{"compound": "CsGaS2-mC16", "space_group": "C2/c", "method": "HSE06", "calculated minimum direct band gap [eV]": 4.30}
{"compound": "Ca4OF6", "space_group": "P42/nmc", "system": "(101)-oriented surface", "method": "r2SCAN", "surface energy γ [J m⁻²]": 0.72}
{"compound": "Ag2BaF4", "space_group": "Pnma", "method": "evGW0 from r2SCAN", "minimum vertical QP gap in eigenvalue-only self-consistent GW with fixed W (evGW0) [eV]": 4.52}
{"compound": "Ag3SbTe3", "space_group": "R-3", "method": "r2SCAN+rVV10", "bulk modulus B_0 [GPa]": 40}
{"compound": "Ta3K2Cl9", "space_group": "C2/m", "method": "HSE06", "calculated band-gap energy [eV]": 1.91}
{"compound": "Ga2Au3Cs", "space_group": "Pnma", "method": "r2SCAN", "bulk modulus B_0 [GPa]": 64}
{"compound": "AlCa2SrN3", "space_group": "P21/c", "method": "r2SCAN", "remark": "without LO-TO splitting", "ω_max(Γ) [cm^-1]": 682}
{"compound": "Ga2MgTe4", "space_group": "I-4", "method": "HSE06", "net magnetic moment μ [μ_B/atom]": 0.00}